First-principles data

Compound & Symmetry & System & Functional & Transition level above valence band (0/-1) [eV] & Transition level below conduction band (0/-1) [eV] \\
\hline
BaAg$_{2}$O$_{2}$ & #141 & K substituting for Ba (K$_{\mathrm{Ba}}$) & r2SCAN with HSE06 band edges & 0.06 & 3.00 \\